First-principles data

| Formula | Case | Theory | Remark | net charge of the molecule from Bader analysis [e] | Integrated spin density on the molecule divided by the free-molecule value | Intramolecular bond length [Å] | Largest shift in position of a host atom [Å] | Glass deformation energy E_def [eV] |
|---|---|---|---|---|---|---|---|---|
| organosilicate glass (SiCOH) with CH2 as a quarter of its bridges (modelled as Si32C16O48H32) | one triplet O2 molecule, at one cell's lowest site, centred 2.62 Å from the nearest atom of the undisturbed glass, closest contact O to H 2.57 Å, at rest | r2SCAN+rVV10 | the glass is a bond-switching model; the search can miss sites where the gas takes an electron or reacts | -0.02 | 0.99 | 1.224 | 0.13 | 0.00 |